Calculated properties

bare Ta(110), Mo atom (bonded to 6 C, and to 2 Ta of the surface) of intact adsorbed Mo(CO)6, coverage 0.81 per nm²
functional: RPBE ΔSCF on r2SCAN+rVV10 geometries
remark: its lab check passed, but had no case like this; its calibration, in a metal, may not carry over; less sure for a transition metal in a compound
core-level Mo 3d5/2 binding energy (from the Fermi level, calibrated to one measured line): 228.09 eV

the reaction CH3C(CH2)NCCH3* → CH3CNC(CH2)CH2* + H* on Al/Cu-terminated θ-CuAl2(101)
functional: r2SCAN+rVV10//rev-vdW-DF2
remark: not checked against measurements
reaction energy (each species adsorbed separately): 0.05 eV

clean Si(001)-2×1, band of the symmetric Si-Cl stretch of Cl bonded to Si (mixed with the motion of the slab's own bonds; Si-Si stretch of Si bonded to three Cl and Si; the lower in wavenumber of 2 such; one mode per cell) at the reacting site after the step SiHCl3(g) → SiCl3* + H* (at the two atoms of one dimer (bare Si and bare Si)), 2.4 nm² cell
functional: GGA-PBEsol
remark: the product may have lower forms; less sure, as it couples to atoms that were held
harmonic wavenumber: 362 cm-1

RuSi (Pm-3m), under a constant hydrostatic pressure of 4 GPa, in tension along [111], other stresses relaxed, stress and strain counted from the hydrostatic state
functional: RPBE
remark: past the first instability in r2SCAN
true tensile stress (at 40% tensile strain): 20.1 GPa
true tensile stress (at 42.5% tensile strain): 19.9 GPa

thermal ALD of TiAl on Al-terminated γ-TiAl(110) from Ti(N(CH3)2)4, then AlH3(N(CH3)3), doses: 10 Pa for 2 s then 100 Pa for 10 s, with 5 s purges
functional: a mean-field microkinetic model on r2SCAN+rVV10//rev-vdW-DF2 (worse than guessing on published processes)
remark: this model missed its lab check; the model has no sink for the precursor's carbon, so any that stays limits growth; some by-products' volatility is assumed; saturation is unsure, as dense layers rebuild the surface; the slab's lower magnetic state isn't used; no growth of TiAl, with solid AlN favoured; that may be false, as this functional puts deposition too far uphill; the co-reactant alone keeps depositing its own metal; a gap in growth may be false, as a full layer can jam in the model
net Al growth per cycle (300 °C): 0.00 atoms/nm²
net Ti growth per cycle (300 °C): 0.0072 atoms/nm²

an extra Ir atom in amorphous GeS2, charge +1, mean over cells
functional: PBEsol on r2SCAN geometries
remark: not checked against measurements; a learned potential made the glass; the guest binds to a flaw of the glass in some cells; a lower path may be missing
barrier to migrate 10 Å from its lowest site: 2.93 eV

amorphous In-Ga oxide (In:Ga = 1:5), Ga atom (bonded to 4 O; 3.62 Å from the defect) at an O vacancy holding two H (charge 0; as two H on metals; the missing O was bonded to 3 Ga; nearest metals Ga at 1.9 Å, Ga at 1.9 Å, Ga at 2.1 Å, Ga at 3.1 Å and Ga at 3.6 Å)
functional: r²SCAN
remark: such values missed their lab check; a learned potential made the glass
quadrupole coupling C_Q of ⁷¹Ga: -19.0 MHz
field-gradient asymmetry η: 0.86

metal-insulator-metal stack (amorphous SiO₂, TaN(001) electrodes, O excess of 4.0 atoms/nm²), added N atom (bonded to 1 Si at 1.69 Å and 1 Ta at 1.78 Å with an angle of 129°; 2.0 Å into the amorphous SiO2 from the electrode's outer plane) at interstitial N (2.0 Å into the amorphous SiO2 from the electrode's outer plane) in a stack
functional: r²SCAN
remark: one small model of the interface; atoms move off their sites
Bader charge of N (ground state): -1.62 e
gain of electrons on the atom with a core hole (in the bands within about 1 eV of the Fermi level): 0.00

amorphous HfO₂ layer between (001)-oriented TiN electrodes, F on O's site (2.0 Å into the amorphous HfO2 from the electrode's outer plane; nearest its centre are F at 0.0 Å, Hf at 2.1 Å and Hf at 2.1 Å) in a stack
functional: PBEsol on r2SCAN geometries
remark: atoms' shifts narrowly missed their lab check; one small model of the interface; the stack has a lower, rebuilt form
initial-state N 1s binding-energy shift caused by the defect (one atom 2.9 Å from the defect's centre, the higher in value of 2 sorts there): 0.10 eV
initial-state O 1s binding-energy shift caused by the defect (one atom 2.9 Å from the defect's centre): 0.10 eV
initial-state N 1s binding-energy shift caused by the defect (one atom 3.0 Å from the defect's centre): 0.04 eV
initial-state O 1s binding-energy shift caused by the defect (one atom 3.0 Å from the defect's centre): 0.14 eV
initial-state O 1s binding-energy shift caused by the defect (mean over 2 atoms 3.1 Å from the defect's centre): 0.09 eV
initial-state O 1s binding-energy shift caused by the defect (one atom 3.3 Å from the defect's centre): 0.07 eV

non-crystalline In–Ga–Zn oxide with [In]:[Ga]:[Zn] = 4:2:3, O atom (bonded to 1 In and 3 Zn; 2.91 Å from the defect) at interstitial H (charge -1; as H on metal; nearest metals Zn at 1.6 Å, In at 2.0 Å, Zn at 2.7 Å, Zn at 2.8 Å and Zn at 3.1 Å)
functional: r²SCAN
remark: not checked against measurements; a learned potential made the glass; usually not the lowest form at this charge; includes a lasting rearrangement of the glass; without the cell's charged background, about 0.2 eV higher per unit of positive charge; with the core hole its sign may differ
initial-state O 1s binding-energy shift (relative to its element's mean in the defect-free film): -0.33 eV
initial-state O 1s binding-energy shift (relative to the same atom without the defect): -0.17 eV

clean (101̄0) surface of wurtzite ZnO, C atom (in C3H7O; bonded to 3 H and C; one of 2 alike) of the adsorbed product of the step Ti(OiPr)4 → Ti(OiPr)3* + OiPr*, coverage 0.75 per nm²
functional: r2SCAN on r2SCAN+rVV10 geometries
remark: the product may have lower forms
Bader charge of C (ground state): -0.01 e
Bader charge of C (with the core hole, counting its charge): -1.12 e
adsorbate's gain of Bader electrons with the core hole (which overstates the charge transfer): 0.15
range of the initial-state C 1s shifts over the like atoms (highest less lowest): 0.09 eV

hydroxylated hexagonal La₂O₃(0001) surface with 10.0 OH/nm², reaction O-H* + WF6 → O-WF5* + HF (first ligand exchange), 1.20 nm² cell
functional: HSE06-D3(BJ)//r2SCAN+rVV10
remark: not checked against measurements; a more strongly bound state lies off this path; other bonds change too
adsorption energy before reaction (negative if bound): -3.38 eV

adsorbate-free Cu(111), C atom (bonded to H, 2 C and Sc, and to Cu of the surface) of intact adsorbed ScCp3, coverage 1.14 per nm²
functional: r2SCAN ΔSCF on r2SCAN+rVV10 geometries
remark: its lab check passed, but had no case like this; partly dissociated, with a bond stretched by over 18%
core-level C 1s binding energy (from the Fermi level, calibrated to one measured line): 284.15 eV

zinc-blende InP (F-43m), Ga on P's site, charge -1, spin 1/2, about C1 symmetry, nucleus: P with 4 In at 2.55 to 2.62 Å, 4.09 Å from the atom with the most spin
functional: PBEsol on HSE06 geometries
remark: the isotropic part lacks core polarization; in a test radical the isotropic part was over 25% off the all-electron value
isotropic ³¹P hyperfine coupling a: 70.0 MHz
axial ³¹P hyperfine coupling b (A∥ = a + 2b): 18.7 MHz

4H-SiC (P6₃mc), defect pair of B replacing Si and Be replacing Si (BSi–BeSi), 4H polytype, charge 0, spin 1/2, on the hexagonal site of Si and the hexagonal site of Si, about C1 symmetry, nucleus: Si with 4 C at 1.87 to 1.90 Å, 1.87 Å from the atom with the most spin
functional: DD-PBE0 on HSE06 geometries
remark: the cell is far too small for this state
net spin on the atom (in its Voronoi cell): 0.001 electrons

heavily doped Ge (Fd-3m) with Se substituting for 0.781% of the host atoms (3.4×10²⁰ cm⁻³), periodic array of neutral dopants, at the undoped r2SCAN lattice, no spin-orbit coupling, conduction band edge taken at L
functional: LAK on r2SCAN geometries
remark: not checked against measurements; its carriers are neither clearly free nor bound
energy of the conduction valley at Γ relative to the band edge (undoped host): 0.032 eV
change on doping in the energy of the conduction valley at Γ relative to the band edge: -0.018 eV
energy of the conduction valley at 0.81 of the way from Γ to X relative to the band edge (undoped host): 0.300 eV
change on doping in the energy of the conduction valley at 0.81 of the way from Γ to X relative to the band edge: 0.065 eV